La2Cr4SiGe3C2 [I4mm] | PBEsol | volume: 15 Å³/atom
Cd2TeSe [P-4m2] | SevenNet-0 (machine-learned potential) | volume: 33 Å³/atom
HfTi3In2Al2 [I4mm] | r2SCAN | volume: 18 Å³/atom
CuGeNO [Pmc21] | SevenNet-l3i5 (machine-learned potential) | volume: 14 Å³/atom
K2AuCoO4 [Amm2] | SevenNet-0+D3(BJ) (machine-learned potential) | volume: 19 Å³/atom
DyAgCu3Au [Cm] | SevenNet-l3i5 (machine-learned potential) | volume: 16 Å³/atom
YScCu2O4 [C2/m] | MACE-MPA-0 (machine-learned potential) | volume: 14 Å³/atom
ScVO3 [R3c] | PET-OMat-S (machine-learned potential) | volume: 11 Å³/atom